DFT results

| compound | space group | system | theory | remark | result |
|---|---|---|---|---|---|
| LaMoO3 | Pnma | - | r2SCAN+U | - | maximum altermagnetic spin splitting 0.16 eV; average altermagnetic (AM) splitting of opposite-spin bands 0.017 eV; energy of the lowest non-altermagnetic order relative to the lowest altermagnetic order 11.0 meV per magnetic atom |
| TaFeAl2 | R3m | - | DFT-r2SCAN | the magnetic order is undecided | net magnetization 0.00 μB/atom |
| Pr2B4O8ICl | P1 | (001) surface, another cut | r2SCAN+rVV10 | - | E$_{surf}$ 0.31 J/m² |
| Ni$_2$NbSi | Pmn2$_1$, orthorhombic | - | DFT-r2SCAN | - | E$_{form}$ -0.55 eV per atom |
| CrMoF$_7$ | Cmcm, orthorhombic | - | r2SCAN+U+rVV10 | - | E$_{form}$ -2.70 eV per atom |
| Ba$_3$MoS$_6$ | P$\bar{1}$, triclinic | - | DFT-r2SCAN | - | computed smallest direct gap 0.73 eV |
| Mn3Sc4In6Al11O36 | P321 | - | DFT-r2SCAN | - | ρ 5.03 g/cm³; ΔE vs. competing phases 45 meV atom⁻¹; cohesive energy 5.88 eV per atom |
| NdCu₂O₄ | No. 15 | - | DFT-r2SCAN | - | maximum altermagnetic spin splitting 0.14 eV; average altermagnetic (AM) splitting of opposite-spin bands 0.035 eV; energy of the lowest non-altermagnetic order relative to the lowest altermagnetic order 1.5 meV per magnetic atom |
| Na$_2$OsF$_7$ | Fd$\bar{3}$m, cubic | - | DFT-r2SCAN | - | FM stabilisation energy against the most favourable competing order -6 meV per magnetic atom |
| Ni$_2$PdSnO$_5$ | Pmm2, orthorhombic | - | r2SCAN+U+rVV10 | - | E$_{form}$ -1.04 eV per atom |
| Sc$_2$Ir$_5$AlB$_2$ | P4/mbm, tetragonal | - | DFT-r2SCAN | - | ρ 13.78 g/cm³; ΔE vs. competing phases -77 meV atom⁻¹; cohesive energy 6.97 eV per atom; density of states at the Fermi energy 0.09 per eV per atom |
| YMnNiGe$_2$ | P4/nmm, tetragonal | - | DFT-r2SCAN | - | ρ 6.78 g/cm³; ΔE vs. competing phases -11 meV atom⁻¹; cohesive energy 4.62 eV per atom; density of states at the Fermi energy 0.37 per eV per atom |
| Sc2SnSiSe6 | C2/c | - | r2SCAN+rVV10 | - | ρ 4.36 g/cm³; ΔE vs. competing phases 27 meV atom⁻¹; cohesive energy 4.50 eV per atom |
| PdSe$_2$O$_7$ | I4/m, tetragonal | (100) face | r2SCAN+rVV10 | - | E$_{surf}$ 0.33 J/m² |
| W2FeB6 | P63/mmc | - | DFT-r2SCAN | - | largest atomic magnetic moment 1.76 Bohr magnetons; magnetization 0.00 T; absolute DOS spin polarization at E$_F$ 0.00 %; FM stabilisation energy against the most favourable competing order -33.6 meV per magnetic atom |
| Cu$_3$Pt$_2$GaIr$_6$S$_{16}$ | I$\bar{4}$2m, tetragonal | (112) face | DFT-r2SCAN | may be polar | E$_{surf}$ 0.99 J/m² |